Calculated properties

We ran r²SCAN+rVV10 on AgBr$_{6}$Rb (No. 2) and found that its formation enthalpy is -0.56 eV per atom.
We ran r²SCAN on Au$_{6}$GaLa$_{2}$ (No. 164) and found that its formation enthalpy is -0.70 eV per atom.